formula & symmetry & case & functional & result \\
\hline
GeLaMn2Si & I4mm & - & MS-PBEl & density of states within about 0.2 eV of the Fermi level 0.612 states/eV per atom; spin polarisation near the Fermi level -47.23 %; largest spin moment on one atom 2.380 μB \\
AuPbY & P6_3/mmc & lattice parameters set to YCuPb values & r²SCAN+rVV10 & density of states within about 0.2 eV of the Fermi level 0.443 states/eV per atom \\